## nickel zinc silicide (Ni4Zn3Si) (P4/mmm)
DFT-r2SCAN results
shear modulus of elasticity: 67 GPa
modulus of elasticity in tension: 177 GPa

## rubidium palladium fluoride (Rb2PdF6) (P6_3mc)
r2SCAN+rVV10 results
shear modulus of elasticity: 15 GPa
modulus of elasticity in tension: 38 GPa

## LaLuAl4 intermetallic (F-43m)
r2SCAN+rVV10 results
shear modulus of elasticity: 48 GPa
modulus of elasticity in tension: 119 GPa

## Pt2Si (I4/mmm)
DFT-PBEsol results
shear modulus of elasticity: 76 GPa
modulus of elasticity in tension: 205 GPa

## quaternary Heusler MnCoNiSn (F-43m)
DFT-r2SCAN results
shear modulus of elasticity: 78 GPa
modulus of elasticity in tension: 201 GPa

## Pd3AgBi intermetallic (P2_1/m)
r2SCAN+rVV10 results
shear modulus of elasticity: 30 GPa
modulus of elasticity in tension: 84 GPa

## alpha-zinc pyrovanadate
r2SCAN+D4 results
shear modulus of elasticity: 32 GPa
modulus of elasticity in tension: 82 GPa

## titanium aluminum carbide (TiAl4C4) (P-3m1)
DFT-r2SCAN results
shear modulus of elasticity: 125 GPa
modulus of elasticity in tension: 306 GPa

## yttrium rhenium oxide (YReO4) (Cmcm)
DFT-r2SCAN results
shear modulus of elasticity: 76 GPa
modulus of elasticity in tension: 198 GPa

## calcium tin selenide (Ca2SnSe4) (Cmmm)
r2SCAN+rVV10 results
shear modulus of elasticity: 26 GPa
modulus of elasticity in tension: 63 GPa

## Ba2Pd(AsO4)2 (C2/m)
DFT-r2SCAN results
shear modulus of elasticity: 21 GPa
modulus of elasticity in tension: 55 GPa

## EuYSi4N7 (P6_3mc)
DFT-r2SCAN results
shear modulus of elasticity: 109 GPa
modulus of elasticity in tension: 274 GPa